When tantalum trialuminide (TaAl₃) [I4/mmm] (tI8 D0₂₂, shear loading on (001) toward [010], all other stresses relaxed) is calculated with r²SCAN, the shear-induced dilatation at 1.4% shear strain is 0.0 %, the shear-induced dilatation at 3.5% shear strain is 0.1 %, the shear-induced dilatation at 7% shear strain is 0.4 %, the shear-induced dilatation at 10.5% shear strain is 1.0 %, the shear-induced dilatation at 14% shear strain is 1.8 % and the shear-induced dilatation at 17.5% shear strain is 2.7 %.
We ran r²SCAN on a complex of niobium substituting for hafnium and calcium substituting for hafnium in monoclinic hafnium oxide [P2₁/c] (charge-state-specific ground-state geometry) (remark: the pair may not be bound; not checked against measurements) and found that its triple acceptor level (2−/3−) above E_v is 4.27 eV, its pressure dependence of the (-2/-3) level above E_V, d(E_T − E_V)/dP is 34 meV/GPa and its pressure derivative of the (-2/-3) level depth below the conduction-band minimum is -29 meV/GPa.
We ran DD-PBE0 on HSE06 geometries on a complex of tantalum substituting for zirconium and germanium substituting for zirconium in monoclinic zirconia [P2₁/c] (charge 0, spin 1/2, about C1 symmetry, nucleus: Ge with 3 O at 1.84 to 1.86 Å, part of the defect and with the most spin) (remark: this charge is never the stable one) and found that its ⁷³Ge quadrupolar coupling constant is 29.7 MHz and its site spin magnetisation (Voronoi-cell integration) is 0.478 electrons.
We ran RPBE ΔSCF on r2SCAN+rVV10 geometries on an Al atom (bonded to 2 C, and to 3 Co of the surface) of intact adsorbed AlEt3 on clean Co(0001) (adsorption density 1.19 nm⁻²) (remark: not checked against measurements; partly dissociated, with a bond stretched by over 18%; at best metastable, as a reacted form is lower) and found that its core-level Al 2p3/2 binding-energy shift (relative to Al bonded to 3 C in gaseous AlEt3, after adding the adsorbate-free surface's work function) is -1.66 eV.
We ran r2SCAN on r2SCAN+rVV10 geometries on a C atom (in a molecule with no bond to the surface; bonded to 3 H and N; one of 3 alike) of intact adsorbed AlH3(NMe3) on α-cristobalite SiO2(101) with 4.9 single silanols per nm² (coverage 0.61 per nm²) and found that its Q_Bader of C (ground state) is 0.28 e, its Q_Bader of C (final state, incl. core-hole charge) is -0.80 e, its adsorbate Bader electron gain in the core-hole state (overstates charge transfer) is 0.06 and its range (max − min) of C 1s shifts over like atoms in the initial-state approximation is 0.36 eV.
When F on O's site next to Y on Hf's site in HfZrO4 [Pc] (polar orthorhombic phase, Hf and Zr in alternate (001) planes, charge +1, spin 1/2, on the O site with 2 Hf and 1 Zr at a mean 2.11 Å, about C1 symmetry, nucleus: Zr with 7 O at 2.09 to 2.26 Å, 2.12 Å from the atom with the most spin) is calculated with HSE06 (remark: a lower, rearranged state exists; the sign means little, as η is near 1), the C_Q(⁹¹Zr) is -15.0 MHz and the quadrupole asymmetry parameter is 0.91.
When a Zn atom (bonded to 4 O; 3.82 Å from the defect) at two interstitial H from a split H2 (charge 0; as one H on metal and a hydroxyl; the metals nearest to either H are Zn at 1.7 Å, In at 2.1 Å, Zn at 2.5 Å, Zn at 2.5 Å and In at 2.7 Å) in amorphous InGaZnO₄ generated with a cooling rate of 270 K/ps is calculated with r²SCAN (remark: such values missed their lab check; a learned potential made the glass), the ⁶⁷Zn quadrupolar coupling constant C_Q is 22.9 MHz and the η (EFG) is 0.36.
When an O atom (neighbours Zn at 1.99 Å (which has 4 O), Zn at 2.07 Å (3 O), In at 2.11 Å (5 O), In at 2.22 Å (6 O); 3.22 Å from the defect) at an O vacancy (charge 0; the missing O was bonded to 4 Zn; nearest metals Zn at 1.6 Å, Zn at 1.7 Å, Zn at 1.8 Å, Zn at 1.8 Å and Ga at 3.5 Å) in amorphous In-Ga-Zn oxide (In:Ga:Zn = 1:1:4) (1 eV broadening, energy scale calibrated to ZnO's measured peak) is calculated with r2SCAN with a full core hole (remark: such values missed their lab check; a learned potential made the glass), the oxygen K-edge XAS onset (0.25 Mb cross-section threshold) is 531.73 eV, the intensity-weighted mean energy of the O K-edge absorption (528–548 eV) is 538.51 eV, the position of the 1st of 3 absorption peaks at the O K edge is 533.1 eV, the E_peak (O K-edge XAS, 2nd of 3 peaks) is 540.4 eV and the oxygen K-edge NEXAFS peak position (3rd peak out of 3) is 542.8 eV.
When a complex of fluorine substituting for carbon and antisite carbon on the silicon sublattice in 4H-silicon carbide (hk pair with h on the Si sublattice and k on the C sublattice, net magnetic moment 0 μB when the charge is +1 and 1 μB when it is 0) is calculated with HISS + one-dimensional multiphonon theory with HSE06 coupling (remark: may be a broken-symmetry spin state; the carrier changes its orbital on the way; one vibration describes it poorly; from an extrapolated curve; such values missed their lab check badly, and real capture can be far faster), the direct multiphonon hole capture cross-section at 300 K, charge state 0 is 1.2e-18 cm².
When a single Ti adatom at an A step (with a square microfacet) of Al(111) is calculated with GGA-PBEsol (remark: the same calculation in r2SCAN+rVV10 missed its lab check on metal adatoms; the adatom is metastable, as it's lower once it enters or rearranges the surface), the step-foot adsorption energy, E_ads = E(slab+atom) − E(slab) − E(atom) is -4.914 eV.
When H_i near SiO₂ on polar-face 4H-SiC (model 3) (3.1 Å into a-SiO₂ from interface 1 (Si-face 4H-SiC(0001)/SiO₂), coordinated by 1 O in charge state +1, by 1 Si in charge state -1) is calculated with HISS (remark: one site in one model; a metastable level in HSE06; its rebonding leaves an atom further out short of a bond; the defect moves or rebonds away from this site; its depth differs with its charge; the same calculation in HSE06 missed its lab check), the E(+1/0) − E_V in terms of the 4H-SiC valence band edge is 2.55 eV.
We ran CCSD(T)//ωB97X-D3(BJ) on the gas-phase dissociative electron attachment e⁻ + SbPhCl2 → SbPhCl⁻ + Cl (remark: not checked against measurements) and found that its thermochemical reaction threshold ΔE(0 K) is 1.63 eV.